PCl3 adsorbed on hydroxylated m-ZrO2(-111), 4.5 bridging OH nm⁻², molecular adsorption, coverage 0.75 nm⁻² by HSE06-D3//r2SCAN+rVV10 (remark: not checked against measurements; at best metastable, as a reacted form is lower in r2SCAN+rVV10) => adsorption energy E_ads (negative = exothermic) -0.96 eV
SO2 adsorption on Si(100)-2×1 with a single H on each atom of every dimer, molecular adsorption, coverage 0.85 nm⁻² by HSE06-D3//r2SCAN+rVV10 (remark: not checked against measurements; at best metastable, as a reacted form is lower in r2SCAN+rVV10) => adsorption energy E_ads (negative = exothermic) -0.29 eV
Sn(NMe2)4 adsorbed on β-Si3N4(0001) with 6.0 F and 6.0 NH per nm², molecular adsorption, coverage 0.67 nm⁻² by ωB97M-V//r2SCAN+rVV10 (remark: not checked against measurements) => adsorption energy E_ads (negative = exothermic) -0.78 eV
atomic Cl adsorbed on aminated monoclinic HfO2(001), with 3.8 bridging NH2 and 3.8 bridging OH per nm², coverage of 0.95 nm⁻² by ωB97M-V//r2SCAN+rVV10 (remark: not checked against measurements; the surface is metastable, as it has a lower form) => adsorption energy E_ads (negative = exothermic) -1.15 eV, adsorption energy using one-half the total energy of free Cl2 as the zero 0.10 eV